DFT results

[r2SCAN] α-quartz SiO2 (space group P3221), B on Si's site next to interstitial H, charge 0, atom: O with 2 Si at 1.63 Å, 2.3 Å from the defect: O Bader charge q (ground state) = -1.62 e, O Bader charge variation ΔQ with respect to the perfect lattice = 0.00 e